Calculated properties

## Rh₂B₃ (space group #194)
PBEsol results
enthalpy of formation: -0.18 eV atom⁻¹

## Ba2LiAuO4 (space group P4/mmm)
CAM-B3LYP results
Debye temperature from elastic constants: 249.5 K

## Mg₂AsP₃ (space group #5)
LDA results
enthalpy of formation: -0.34 eV atom⁻¹

## TiMo2TaSi4 (space group Pmm2)
r²SCAN results
enthalpy of formation: -0.29 eV atom⁻¹

## RbNaAl2Si2 (space group P4mm)
PET-OMat-S (machine-learned potential) results
V/N: 25.9 A^3/atom

## CsRbBr₂F₂ (space group #107), P = 1 GPa
PET-MAD-S 1.6 (machine-learned potential) results
V/N: 27.8 A^3/atom

## VRu2 (space group Immm)
PBEsol results
DOS near EF (about ±0.2 eV): 1.377 states/eV per atom
Fermi velocity averaged over the Fermi surface: 3.303 10⁵ m/s

## SrRuNiSi₂ (space group #119)
PBEsol results
V/N: 16.8 A^3/atom